* Mg3 O8 P2 (Cmce): DFT-r2SCAN electron band mass 0.44 m₀
* Ni2CuAuSe8 (C2/m): rev-vdW-DF2 E_form -0.17 eV per atom
* MoB (I41/amd), at 4 GPa: DFT-HSE06 D(E) averaged from about 0.2 eV below to about 0.2 eV above EF 0.266 states/eV per atom
* Ba1 O6 Pt1 Te1 (P312): DFT-PBEsol (remark: without LO-TO splitting) highest Γ-point phonon frequency 651 cm^-1